First-principles data

We ran rev-vdW-DF2 on an ordered monolayer of the thiol C8H18S (R-SH → RS* + H*, R = octyl, H* on a surface anion) on (-111) face of bare monoclinic ZrO2 (4.51 molecules per nm², 2 per cell) (remark: protons moved, so the layer isn't quite the equation's product) and found that its n(gauche) for the tail bonds is 0 per cell, its average number of bonds to the surface is 1 per molecule and its mean S_ads–Zr_surf bond length is 2.77 Å.
We ran rev-vdW-DF2 on an ordered monolayer of the alcohol C12H26O (R-OH → RO* + ½ H2, R = dodecyl) on clean W(110) (4.72 molecules per nm², 1 per cell) and found that its n(gauche) for the tail bonds is 0 per cell, its average number of bonds to the surface is 3 per molecule and its mean O_ads–W_surf bond length is 2.22 Å.
When an ordered monolayer of the amine C10H6F17N (R-NH2 → RNH2*, R = 1H,1H,2H,2H-perfluorodecyl) on adsorbate-free α-Al2O3(0001) (2.56 molecules per nm², 1 per cell) is calculated with rev-vdW-DF2, the n(gauche) for the tail bonds is 1 per cell, the average number of bonds to the surface is 1 per molecule and the bond distance between the adsorbate N and the surface Al is 2.03 Å.
When an ordered monolayer of the sulfonic acid C12H26O3S (R-SO3H → RSO3* + H*, R = dodecyl, H* on a surface anion) on bare Cu2O(111) (4.84 molecules per nm², 3 per cell) is calculated with rev-vdW-DF2 (remark: a non-stoichiometric surface may be more stable; not every molecule is bonded to the surface; protons moved, so the layer isn't quite the equation's product; includes a rearrangement of the surface), the n(gauche) for the tail bonds is 0 per cell, the average number of bonds to the surface is 0.67 per molecule and the mean O_ads–Cu_surf bond length is 1.88 Å.
We ran rev-vdW-DF2 on an ordered monolayer of the phosphonic acid C11H23O3P (R-PO(OH)2 → RPO3H* + H*, R = undec-10-enyl, H* on a surface anion) on (-111) face of bare monoclinic HfO2 (2.29 molecules per nm², 1 per cell) (remark: protons moved, so the layer isn't quite the equation's product) and found that its n(gauche) for the tail bonds is 0 per cell, its average number of bonds to the surface is 3 per molecule and its mean O_ads–Hf_surf bond length is 2.16 Å.
When an ordered monolayer of the phosphonic acid C10H6F17O3P (R-PO(OH)2 → RPO3H* + ½ H2, R = 1H,1H,2H,2H-perfluorodecyl) on clean Cu(111) (3.04 molecules per nm², 1 per cell) is calculated with rev-vdW-DF2, the n(gauche) for the tail bonds is 0 per cell, the average number of bonds to the surface is 3 per molecule and the mean O_ads–Cu_surf bond length is 2.17 Å.
When an ordered monolayer of the aminosilane C12H29NSi (O-H* + R-SiMe2(NMe2) → O-SiMe2R* + HNMe2, R = octyl) on SiO2(0001) (α-quartz, 9.7 geminal SiOH/nm²) (3.25 molecules per nm², 2 per cell) is calculated with rev-vdW-DF2, the n(gauche) for the tail bonds is 0 per cell, the average number of bonds to the surface is 1 per molecule and the mean Si_ads–O_surf bond length is 1.69 Å.
We ran rev-vdW-DF2 on an ordered monolayer of the phosphonic acid C4H11O3P (R-PO(OH)2 → RPO3* + H2, R = butyl) on bare Co(0001) (4.76 molecules per nm², 1 per cell) and found that its n(gauche) for the tail bonds is 0 per cell, its average number of bonds to the surface is 6 per molecule and its mean O_ads–Co_surf bond length is 2.10 Å.
When an ordered monolayer of the sulfonic acid C18H38O3S (R-SO3H → RSO3* + ½ H2, R = octadecyl) on clean Ru(0001) (4.54 molecules per nm², 2 per cell) is calculated with rev-vdW-DF2, the n(gauche) for the tail bonds is 0 per cell, the average number of bonds to the surface is 3 per molecule and the mean O_ads–Ru_surf bond length is 2.21 Å.
When an ordered monolayer of the amine C12H27N (R-NH2 → RNH2*, R = dodecyl) on (001) face of bare monoclinic WO3 (1.84 molecules per nm², 1 per cell) is calculated with rev-vdW-DF2, the n(gauche) for the tail bonds is 0 per cell, the average number of bonds to the surface is 1 per molecule and the bond distance between the adsorbate N and the surface W is 2.35 Å.
When an ordered monolayer of the amine C10H6F17N (R-NH2 → RNH2*, R = 1H,1H,2H,2H-perfluorodecyl) on bare (101)-oriented anatase TiO2 substrate (3.45 molecules per nm², 2 per cell) is calculated with rev-vdW-DF2, the n(gauche) for the tail bonds is 0 per cell, the average number of bonds to the surface is 1 per molecule and the mean N_ads–Ti_surf bond length is 2.31 Å.
When an ordered monolayer of the thiol C11H24OS (R-SH → RS* + ½ H2, R = 11-hydroxyundecyl) on clean TiN(100) surface (3.74 molecules per nm², 1 per cell) is calculated with rev-vdW-DF2, the n(gauche) for the tail bonds is 0 per cell, the average number of bonds to the surface is 2 per molecule and the mean S_ads–Ti_surf bond length is 2.63 Å.
When an ordered monolayer of the thiol C18H38S (R-SH → RS* + ½ H2, R = octadecyl) on clean Pt(111) (5 molecules per nm², 1 per cell) is calculated with rev-vdW-DF2, the n(gauche) for the tail bonds is 0 per cell, the average number of bonds to the surface is 3 per molecule and the mean S_ads–Pt_surf bond length is 2.51 Å.
When an ordered monolayer of the carboxylic acid C9H18O2 (R-COOH → RCOO* + ½ H2, R = octyl) on clean Mo(110) (4.77 molecules per nm², 1 per cell) is calculated with rev-vdW-DF2 (remark: a carboxylate has bent over, and binds through its carbon too), the n(gauche) for the tail bonds is 0 per cell, the average number of bonds to the surface is 6 per molecule, the mean O_ads–Mo_surf bond length is 2.17 Å and the mean C_ads–Mo_surf bond length is 2.46 Å.
We ran rev-vdW-DF2 on an ordered monolayer of the phosphonic acid C8H19O3P (R-PO(OH)2 → RPO3H* + ½ H2, R = octyl) on clean Ag(111) (4.63 molecules per nm², 1 per cell) and found that its n(gauche) for the tail bonds is 0 per cell, its average number of bonds to the surface is 2 per molecule and its mean O_ads–Ag_surf bond length is 2.25 Å.
When an ordered monolayer of the thiol C12H26S (R-SH → RS* + H*, R = dodecyl, H* on a surface anion) on bare GaN(10-10) (4.06 molecules per nm², 2 per cell) is calculated with rev-vdW-DF2, the n(gauche) for the tail bonds is 0 per cell, the average number of bonds to the surface is 1.5 per molecule and the mean S_ads–Ga_surf bond length is 2.42 Å.